Computed values

HSE predicts that a Ru2Ni3Al5(100) slab (Cmmm, orthorhombic) (6.1 Å thick film) has a density of states within about 0.2 eV of the Fermi energy of 0.392 states/eV per atom.

HSE predicts that W3MoN4 (Pmn21) has a calculated electronic band gap of 0.0 eV.

PET-OMat-S+D3(BJ) (machine-learned potential) predicts that the point defect Pb_Na (7-fold site) in Na2PdS2 (Cmc21, orthorhombic) (1/12 substitution) has an energy of substitution of 1.6 eV.

GW (G0W0 from HSE06) predicts that the point defect Sc_i^× in Sc2Ga2GeO8 (C2/m, monoclinic) (26-atom supercell) (remark: doubtful) has a calculated largest spacing between adjacent energy levels near the Fermi level of 1.840 eV.